Computed values

formula; symmetry; system; method; remark; result
amorphous GaZnO_x (Ga/Zn = 1/1); -; O atom (of those within 4 Å) whose 1s level changes most at an O vacancy (charge 0); LAK with a full core hole on r2SCAN geometries; "such values missed their lab check; a learned potential made the glass; some sites include a lasting rearrangement of the glass"; "O K-edge onset shift relative to the same atom without the defect, averaged over 32 sites -0.30 eV; minimum signed shift among 32 sites of the O K-edge NEXAFS onset from that of the same atom in the defect-free cell -0.78 eV; O K-edge XANES onset shift vs. the same atom without the defect (max of 32 sites) 0.86 eV; 1σ(ΔE_onset) for O K-edge absorption over 32 sites 0.35 eV; mean shift of the O K-edge absorption onset for the 10 sites coordinated by 2 Ga and 1 Zn, relative to the same atom in the defect-free structure -0.47 eV; mean shift of the O K-edge absorption onset for the 6 sites coordinated by 2 Ga and 2 Zn, relative to the same atom in the defect-free structure -0.16 eV"
aluminum nitride AlN; -; osmium on the aluminum site, charge +3, spin 1, about C3v symmetry, nucleus: Os with 4 N at 1.86 to 1.90 Å, part of the defect and with the most spin; PBEsol on HSE06 geometries; "transition-metal guests' couplings missed their lab check; the orbital term is left out, and may be large; the isotropic part lacks core polarization"; dipolar hyperfine coupling constant T of ¹⁸⁹Os (A_∥ = A_iso + 2T) 14.2 MHz
gallium nitride GaN; -; manganese–germanium complex (Mn_Ga–Ge_Ga), charge 0, spin 5/2, about C1 symmetry, nucleus: Ga with 4 N at 1.90 to 1.96 Å, 3.18 Å from the atom with the most spin; DD-PBE0 on HSE06 geometries; the isotropic part lacks core polarization; "⁶⁹Ga isotropic hyperfine coupling 9.65 MHz; dipolar hyperfine coupling T(⁶⁹Ga) (A∥ = A_iso + 2T) 0.60 MHz"
elementary step Al(C2H5)2(Cp)* -> Al(C₂H₅)₂* + (Cp)* on the Al/Ru-terminated RuAl(110) slab; -; -; optB88-vdW//rev-vdW-DF2; "the same calculation in rev-vdW-DF2 missed its lab check; an adsorbate's ring lies on the surface, and has nearly left its metal"; transition-state energy relative to the adsorbed reactant 0.23 eV
Ir; Fm-3m; Cl-O pair (Cl off-centre on a vacant Ir site and O off-centre on a vacant Ir site), 108-site supercell; r²SCAN; "not checked against measurements; may include binding to the vacancies beside the guests; the two sharing one site, which wasn't tried, may be lower; the interaction reaches far, so further shells and periodic images may matter; only an order of magnitude, with no vibrational entropy"; "log10 of the equilibrium association constant K = [XY]/([X][Y]) in dilute solution at 100 °C (pair and free-solute concentrations per host atom) 25.7; log10 of the equilibrium association constant K = [XY]/([X][Y]) in dilute solution at 400 °C (pair and free-solute concentrations per host atom) 14.1"
3R-MoS₂; -; zinc on the molybdenum site; DD-RSH-CAM; a charge may not be stable; triple acceptor level (2-/3-) below E_c 0.03 eV
zinc-blende GaAs; F-43m; C on As's site next to Se on As's site, charge 0, Cs symmetry, atom: the defect's C, with 4 Ga as neighbours; r²SCAN; -; "Einstein frequency along the stiffest axis (all other atoms fixed) 567 cm^-1; middle principal Einstein frequency of the atom with the rest of the lattice held fixed 549 cm^-1; Einstein-oscillator wavenumber ν̃_E for one atom vibrating along its axis of smallest force constant in an otherwise rigid lattice 529 cm^-1"
gas-phase ligand exchange Cu(iPr-amd) + SiH2Cl2 → CuH + SiHCl2N(C(CH3)(NCH(CH3)2))(CH(CH3)2); -; iPr-amd: N,N'-diisopropylacetamidinate; transition-state theory with Eckart tunneling on PW6B95-D3(BJ)//ωB97X-D3(BJ); "not checked against measurements; overstated, as the saddle lies below the reactants"; "base-10 logarithm of the limiting high-pressure rate constant k_∞ in cm³ molecule⁻¹ s⁻¹ at 100 °C -15.3; base-10 logarithm of the limiting high-pressure rate constant k_∞ in cm³ molecule⁻¹ s⁻¹ at 200 °C -15.5; base-10 logarithm of the limiting high-pressure rate constant k_∞ in cm³ molecule⁻¹ s⁻¹ at 300 °C -15.6; base-10 logarithm of the limiting high-pressure rate constant k_∞ in cm³ molecule⁻¹ s⁻¹ at 400 °C -15.6"
product complex of the gas-phase ligand exchange Cu(dmap)2 + SiH(CH3)3 → CuH(dmap) + Si(CH3)3(OCH(CH2N(CH3)2)(CH3)); -; "doublet; dmap: 1-dimethylamino-2-propoxide"; PBE0-D3(BJ)//ωB97X-D3(BJ); not checked against measurements; enthalpy minus the summed enthalpies of the isolated reactants, all at 298 K -46.4 kJ mol⁻¹
amorphous In-Ga-Zn-O (In:Ga:Zn = 2:3:1); -; "In atom (bonded to 4 O; to 5 O without the defect; 2.45 Å from the defect) at an O vacancy holding one H (charge +1; as H on metal; the missing O was bonded to 3 In and 1 Ga; nearest metals In at 2.3 Å, In at 2.4 Å, Ga at 2.4 Å, In at 2.5 Å and Ga at 2.8 Å)"; r²SCAN; "such values missed their lab check, which had only other elements; a learned potential made the glass; the sign means little, as η is near 1"; "C_Q (e²qQ/h) of ¹¹⁵In -76 MHz; asymmetry parameter of the nuclear quadrupole interaction 1"
pre-reactive complex for the protonolysis reaction Sc(NH₂)₂Cl + NH₃ → Sc(NH₂)₃ + HCl in the gas phase; -; spin multiplicity 1; ωB97X-D3(BJ); -; "scandium–chlorine distance for the bond that the reaction cleaves 2.36 angstrom; Sc–Cl Mayer BO (bond cleaved in the reaction) 0.90; hydrogen–nitrogen distance for the bond that the reaction cleaves 1.02 angstrom; H–N Mayer BO (bond cleaved in the reaction) 0.96; d(Sc–N) for the bond formed by the reaction 2.30 angstrom; Sc–N Mayer BO (bond made in the reaction) 0.35"
hydroxylated m-HfO₂(001) at a bridging OH coverage of 7.6 nm⁻²; -; "surface O atom (bonded to H and 2 Hf; accepting an H bond from O, donating an H bond to O; 0.2 Å below the adsorbate-free surface's top heavy atom) beside reacted HCOOH (split into CHO2 (on Hf) and H (on O)), adsorbate coverage of 0.95 per nm²"; r2SCAN ΔSCF on r2SCAN+rVV10 geometries; "its lab check passed, but had no case like this; other products may be lower"; "O 1s BE (vs. E_vac of the adsorbate-free surface, one-point calibration to experiment) 536.51 eV; O 1s chemical shift referenced to the substrate's own O 1s line 1.20 eV; ΔBE_initial(O 1s) vs. substrate peak 0.40 eV; O 1s XPS shift due to final-state effects, measured from the substrate's own peak 0.80 eV"